Formula; Space group; System; Method; Remark; Result
Ti2AlN; P6_3/mmc, hexagonal; point defect Fe_Al; r²SCAN; -; "QTAIM atomic charge q(Fe) -1.05 e; magnetic moment on the Fe atom 2.83 μB; trace of the relaxation volume tensor -1.3 Å^3; nearest Fe–Ti separation 2.81 Å; nearest Fe–Al separation 2.91 Å"
iron interstitial in amorphous Al2O3; -; for q = -1, averaged over cells with only the lowest-energy site of each counted; r²SCAN; a learned potential made the glass; "electrons lost by Fe according to Bader charge analysis -0.45 e; net spin moment 3 μB"